At the DFT (PBEsol) level, Mg₃STe₂ [No. 164] (-1% biaxial strain in the (10-10) plane) shows a volume of 23 Å³ per atom.
According to optB88-vdW, HfLi₄S₄ [No. 121] has a lowest optical phonon at the zone centre (negative if imaginary) of 117.4 cm⁻¹.
According to BEEF-vdW, TiCu₂Na₂Te₄ [No. 12] has a formation energy of -0.5 eV per atom.
According to DFT-LDA, In₂TeS [No. 160] has a density of states within about 0.2 eV of the Fermi level of 0.240 states/eV per atom and a mean Fermi velocity of 6.605 10⁵ m/s.
At the HSE06 hybrid DFT level, Ag₄Si [No. 65] (on the lattice of Pd4Si) shows a theoretical band gap of 0.0 eV.
At the r2SCAN meta-GGA level, Sr₂BaO₃ [No. 164] shows a formation energy of -2.9 eV per atom.
At the PBEsol+SOC level, GeSi₇ [No. 8] (-2.4% biaxial strain in the (001) plane) (remark: doubtful: the gap is so narrow that the bands may be crossed or inverted) shows a theoretical smallest direct gap of 0.827 eV.
At the r2SCAN meta-GGA level, Al₂Ga₂InP₅ [No. 119] shows a lowest optical phonon at the zone centre (negative if imaginary) of 69.50 cm⁻¹.